Computed values

Within GGA-PBEsol, AlYN2 (C2/m) is found to have a calculated band-gap energy of 0.78 eV.
Sn2Ge2C3 (R3m) was studied in r2SCAN meta-GGA, where its DOS near EF (about ±0.4 eV) equals 0.220 states/eV per atom.
In2Se5 (Cc) ([100] axis strained uniaxially by -2%) was studied in HLE16, where its calculated minimum direct band gap equals 1.766 eV.
Within optB88-vdW, ReNb8 (I4/mmm) is found to have a DOS near EF (about ±0.2 eV) of 1.133 states/eV per atom.
Nb3Sr2O8 (C2/m) was studied in GGA-PBEsol, where its atomic volume equals 14.1 Å^3/atom.
BiBaPO6 (P312) was studied in SevenNet-0 (machine-learned potential), where its atomic volume equals 15.1 Å^3/atom.
Within GGA-PBEsol, Ag2Cu7 (P-31m) (on the lattice of Ni2Cu7) is found to have a bulk modulus B of 289 GPa.
Pt6Mn5Fe (C2/m) was studied in GGA-PBEsol (remark: doubtful), where its DOS near EF (about ±0.4 eV) equals 0.975 states/eV per atom, its spin polarization P close to the Fermi level equals -4.86 % and its maximum site-projected spin moment equals 3.440 μB.
Within TM, LiO (F-43m) is found to have a DOS near EF (about ±0.2 eV) of 1.841 states/eV per atom, a Fermi velocity averaged over the Fermi surface of 1.679 10⁵ m/s and a relative energy vs. the P63/mmc polymorph of 767.3 meV atom⁻¹.
Bi2GaZr3Hf3 (P-62m) (under biaxial strain of +4.5% in the (11-20) plane) was studied in r2SCAN meta-GGA, where its atomic volume equals 23.6 Å^3/atom.
ullmannite-type BiIrSe ([111] axis strained uniaxially by +0.8%) was studied in r2SCAN meta-GGA, where its harmonic average of the effective mass of holes over crystal directions equals 0.355 m0, its strain energy per atom equals 0.726 meV atom⁻¹ and its σ (uniaxial, tension positive) equals 1.376 GPa.
CaMg2Hf9N3 (P-3m1) was studied in r2SCAN meta-GGA, where its atomic volume equals 18.1 Å^3/atom.